First-principles data

Q: What does optB88-vdW on rev-vdW-DF2 geometries give for an ordered monolayer of the amine C18H39N (R-NH2 → RNH2*, R = octadecyl) on clean Cu(111) single-crystal surface (4.55 molecules per nm², 1 per cell) (remark: this kind of calculation missed its lab check; such changes were mostly too negative; noisy by about 0.05 eV)?
A: The change in work function on coating is -2.65 eV.

Task: estimate the r2SCAN+rVV10 on rev-vdW-DF2 geometries result for an ordered monolayer of the alkyne C6H10 (R-C≡CH → RCC* + ½ H2, R = butyl) on clean W(110) single-crystal surface (4.72 molecules per nm², 1 per cell) (remark: this kind of calculation missed its lab check; such changes were mostly too negative).
Answer: change in work function on coating -1.25 eV